Simulation summary

Formula; Space group; Theory; Mean distance between the Pb site and its first-shell neighbors [Å]
Pb4SSeTe2; Pm; rVV10; 3.054
PbSi5C3Ge3; Pm; PBEsol; 2.494
PbSi3C2Ge2; Cm; PBEsol; 2.601
Pb2OF5; C2/m; PBEsol; 2.226
PbSi3CGe3; Cm; PBEsol; 2.368
Pb3C2Ge; Cm; r2SCAN; 2.358
Pb3Ge8C; Pm; LDA; 2.758
Pb4SSe2Te; Pm; rev-vdW-DF2; 3.008